* HgPu$_{2}$F$_{7}$ (space group P-1): r2SCAN+U per-atom electron population of the occupied F(2p) states 5.5, occupied F 2p band center relative to the Fermi level -5.14 eV
* Ru$_{5}$PdAl$_{6}$ (space group Immm): r2SCAN per-atom electron population of the occupied Ru(4d) states 7.7, occupied Ru 4d band center relative to the Fermi level -2.05 eV, per-atom electron population of the occupied Pd(4d) states 9.3, occupied Pd 4d band center relative to the Fermi level -3.84 eV, per-atom electron population of the occupied Al(3p) states 2.0, occupied Al 3p band center relative to the Fermi level -3.74 eV
* YSc8 (space group I4/mmm): r2SCAN per-atom electron population of the occupied Y(4d) states 2.3, occupied Y 4d band center relative to the Fermi level -1.07 eV, per-atom electron population of the occupied Sc(3d) states 1.8, occupied Sc 3d band center relative to the Fermi level -0.92 eV
* TlCuSbSe$_{3}$ (space group P2$_{1}$/m): r2SCAN+rVV10 per-atom electron population of the occupied Tl(6s) states 1.9, occupied Tl 6s band center relative to the Fermi level -4.77 eV, per-atom electron population of the occupied Tl(6p) states 1.1, per-atom electron population of the occupied Cu(3d) states 9.7, occupied Cu 3d band center relative to the Fermi level -2.37 eV, per-atom electron population of the occupied Sb(5s) states 1.8
* ScZrIrZn (space group F-43m): r2SCAN per-atom electron population of the occupied Sc(3d) states 1.9, occupied Sc 3d band center relative to the Fermi level -2.49 eV, per-atom electron population of the occupied Zr(4d) states 3.3, occupied Zr 4d band center relative to the Fermi level -2.47 eV, per-atom electron population of the occupied Ir(5d) states 8.0, occupied Ir 5d band center relative to the Fermi level -3.18 eV
* Cs$_{3}$RuBr$_{7}$ (space group P4/mbm): r2SCAN+rVV10 per-atom electron population of the occupied Cs(5p) states 6.0, occupied Cs 5p band center relative to the valence band maximum -7.17 eV, per-atom electron population of the occupied Ru(4d) states 6.5, occupied Ru 4d band center relative to the valence band maximum -3.15 eV, per-atom electron population of the occupied Br(4p) states 5.5, occupied Br 4p band center relative to the valence band maximum -1.88 eV
* Lu4PuN5 (space group #139): r2SCAN per-atom electron population of the occupied Pu(5f) states 5.1, occupied Pu 5f band center relative to the Fermi level -0.98 eV, per-atom electron population of the occupied N(2p) states 4.1, occupied N 2p band center relative to the Fermi level -3.24 eV
* ScCoGa (space group P-62m): r2SCAN per-atom electron population of the occupied Ga(4p) states 2.5, occupied Ga 4p band center relative to the Fermi level -2.76 eV
* MoNiGa (space group Imma): r2SCAN per-atom electron population of the occupied Mo(4d) states 5.3, occupied Mo 4d band center relative to the Fermi level -2.40 eV, per-atom electron population of the occupied Ni(3d) states 8.8, occupied Ni 3d band center relative to the Fermi level -2.25 eV, per-atom electron population of the occupied Ga(4s) states 1.0, occupied Ga 4s band center relative to the Fermi level -8.05 eV
* Rh$_{3}$Ge$_{2}$ (space group Cmcm): r2SCAN per-atom electron population of the occupied Rh(4d) states 8.4, occupied Rh 4d band center relative to the Fermi level -2.81 eV, per-atom electron population of the occupied Ge(4s) states 1.4, occupied Ge 4s band center relative to the Fermi level -9.62 eV, per-atom electron population of the occupied Ge(4p) states 2.6, occupied Ge 4p band center relative to the Fermi level -4.26 eV
* SrCoAl$_{6}$ (space group P4/mmm): r2SCAN per-atom electron population of the occupied Co(3d) states 8.1, occupied Co 3d band center relative to the Fermi level -1.33 eV, per-atom electron population of the occupied Al(3p) states 2.3, occupied Al 3p band center relative to the Fermi level -2.99 eV
* FrCuGaF$_{6}$ (space group Imma): r2SCAN per-atom electron population of the occupied F(2p) states 5.6, occupied F 2p band center relative to the valence band maximum -4.25 eV
* C$_{19}$H$_{14}$N$_{2}$O$_{2}$ (space group P-1): r2SCAN+rVV10 per-atom electron population of the occupied C(2p) states 2.7, occupied C 2p band center relative to the valence band maximum -5.16 eV, per-atom electron population of the occupied H(1s) states 0.7, occupied H 1s band center relative to the valence band maximum -5.89 eV, per-atom electron population of the occupied O(2p) states 4.6, occupied O 2p band center relative to the valence band maximum -3.58 eV
* RbNdS$_{2}$ (space group R-3m): r2SCAN+rVV10 per-atom electron population of the occupied Rb(4p) states 6.0, occupied Rb 4p band center relative to the valence band maximum -9.92 eV, per-atom electron population of the occupied Nd(5d) states 1.8, per-atom electron population of the occupied S(3p) states 4.9, occupied S 3p band center relative to the valence band maximum -1.21 eV
* Au3Al (space group Immm): r2SCAN per-atom electron population of the occupied Au(5d) states 9.7, occupied Au 5d band center relative to the Fermi level -5.15 eV, per-atom electron population of the occupied Al(3p) states 2.4, occupied Al 3p band center relative to the Fermi level -4.71 eV
* CrMnIr$_{2}$ (space group P4/mmm): r2SCAN per-atom electron population of the occupied Cr(3d) states 5.0, occupied Cr 3d band center relative to the Fermi level -2.13 eV, per-atom electron population of the occupied Mn(3d) states 5.6, occupied Mn 3d band center relative to the Fermi level -2.81 eV, per-atom electron population of the occupied Ir(5d) states 8.0, occupied Ir 5d band center relative to the Fermi level -3.28 eV
* pyrochlore dysprosium stannate: r2SCAN per-atom electron population of the occupied Dy(5d) states 1.1, occupied Dy 5d band center relative to the valence band maximum -2.50 eV, per-atom electron population of the occupied Sn(5s) states 0.6, occupied Sn 5s band center relative to the valence band maximum -6.16 eV, per-atom electron population of the occupied Sn(5p) states 0.9, occupied Sn 5p band center relative to the valence band maximum -3.63 eV
* CrNbSe$_{4}$ (space group P2/m): r2SCAN+rVV10 per-atom electron population of the occupied Cr(3d) states 4.8, occupied Cr 3d band center relative to the Fermi level -2.32 eV, per-atom electron population of the occupied Nb(4d) states 3.9, per-atom electron population of the occupied Se(4p) states 4.4, occupied Se 4p band center relative to the Fermi level -2.98 eV
* EuNi4B (space group P6/mmm): r2SCAN per-atom electron population of the occupied Eu(5d) states 2.2, occupied Eu 5d band center relative to the Fermi level -3.04 eV, per-atom electron population of the occupied Eu(4f) states 6.7, occupied Eu 4f band center relative to the Fermi level -0.40 eV, per-atom electron population of the occupied Ni(3d) states 8.8, occupied Ni 3d band center relative to the Fermi level -1.93 eV
* ordered Ba0.5Ca0.5InCl3 (space group R3): r2SCAN+rVV10 per-atom electron population of the occupied Ba(5p) states 6.0, occupied Ba 5p band center relative to the valence band maximum -11.90 eV, per-atom electron population of the occupied In(5s) states 1.9, occupied In 5s band center relative to the valence band maximum -2.01 eV, per-atom electron population of the occupied In(5p) states 0.8, per-atom electron population of the occupied Cl(3p) states 5.7
* Rb$_{3}$NpSb$_{2}$Te$_{6}$ (space group C2/m): r2SCAN+rVV10 per-atom electron population of the occupied Rb(4p) states 6.0, occupied Rb 4p band center relative to the valence band maximum -11.54 eV, per-atom electron population of the occupied Np(6d) states 1.9, per-atom electron population of the occupied Np(5f) states 4.2, occupied Np 5f band center relative to the valence band maximum -0.32 eV, per-atom electron population of the occupied Sb(5s) states 2.0
* BaNi$_{2}$Bi$_{2}$ (space group I4/mmm): r2SCAN per-atom electron population of the occupied Ba(5p) states 6.0, occupied Ba 5p band center relative to the Fermi level -13.93 eV, per-atom electron population of the occupied Ni(3d) states 9.0, occupied Ni 3d band center relative to the Fermi level -1.54 eV, per-atom electron population of the occupied Bi(6s) states 1.8, occupied Bi 6s band center relative to the Fermi level -11.33 eV
* HfMnAu$_{4}$ (space group P4/mmm): r2SCAN per-atom electron population of the occupied Hf(5d) states 3.1, occupied Hf 5d band center relative to the Fermi level -3.46 eV, per-atom electron population of the occupied Mn(3d) states 5.5, occupied Mn 3d band center relative to the Fermi level -3.37 eV, per-atom electron population of the occupied Au(5d) states 9.6, occupied Au 5d band center relative to the Fermi level -5.15 eV
* YScIn2 (space group Fm-3m): r2SCAN per-atom electron population of the occupied Y(4d) states 2.3, occupied Y 4d band center relative to the Fermi level -2.25 eV, per-atom electron population of the occupied Sc(3d) states 1.8, occupied Sc 3d band center relative to the Fermi level -1.48 eV, per-atom electron population of the occupied In(5s) states 1.2, occupied In 5s band center relative to the Fermi level -6.04 eV
* La$_{2}$CoPdN (space group P4/mmm): r2SCAN per-atom electron population of the occupied Pd(4d) states 9.3, occupied Pd 4d band center relative to the Fermi level -3.18 eV, per-atom electron population of the occupied N(2p) states 4.1, occupied N 2p band center relative to the Fermi level -4.19 eV
* NiPd6Cu (space group P4/mmm): r2SCAN per-atom electron population of the occupied Ni(3d) states 8.7, occupied Ni 3d band center relative to the Fermi level -2.06 eV, per-atom electron population of the occupied Pd(4d) states 9.3, occupied Pd 4d band center relative to the Fermi level -2.77 eV, per-atom electron population of the occupied Cu(3d) states 9.8, occupied Cu 3d band center relative to the Fermi level -2.05 eV
* LiTlMnBr4 (space group I-4): r2SCAN+U+rVV10 per-atom electron population of the occupied Tl(6s) states 2.0, occupied Tl 6s band center relative to the valence band maximum -3.47 eV, per-atom electron population of the occupied Tl(6p) states 0.8, per-atom electron population of the occupied Mn(3d) states 5.2, occupied Mn 3d band center relative to the valence band maximum -3.51 eV, per-atom electron population of the occupied Br(4p) states 5.6
* C$_{8}$H$_{11}$N$_{4}$NaO$_{8}$ (space group P-1): r2SCAN+rVV10 per-atom electron population of the occupied C(2p) states 2.1, occupied C 2p band center relative to the valence band maximum -6.40 eV, per-atom electron population of the occupied O(2p) states 4.8, occupied O 2p band center relative to the valence band maximum -3.83 eV, per-atom electron population of the occupied N(2p) states 3.7, occupied N 2p band center relative to the valence band maximum -6.30 eV
* Ba2AgO2Br (space group R-3m): r2SCAN+rVV10 per-atom electron population of the occupied Br(4p) states 5.8, occupied Br 4p band center relative to the valence band maximum -2.54 eV
* Zr$_{2}$Rh$_{2}$Cu$_{2}$InAl (space group P-4m2): r2SCAN per-atom electron population of the occupied Zr(4d) states 3.1, occupied Zr 4d band center relative to the Fermi level -2.59 eV, per-atom electron population of the occupied Rh(4d) states 8.4, occupied Rh 4d band center relative to the Fermi level -2.69 eV, per-atom electron population of the occupied Cu(3d) states 9.7, occupied Cu 3d band center relative to the Fermi level -3.38 eV
* CsZnGaF6 (space group Imma): r2SCAN per-atom electron population of the occupied Cs(5p) states 6.0, occupied Cs 5p band center relative to the valence band maximum -5.80 eV, per-atom electron population of the occupied Zn(3d) states 10, occupied Zn 3d band center relative to the valence band maximum -2.96 eV, per-atom electron population of the occupied Ga(4s) states 0.4, occupied Ga 4s band center relative to the valence band maximum -6.72 eV
* Fe$_{3}$Co$_{4}$Ge$_{2}$ (space group P-3m1): r2SCAN per-atom electron population of the occupied Ge(4p) states 3.4, occupied Ge 4p band center relative to the Fermi level -4.96 eV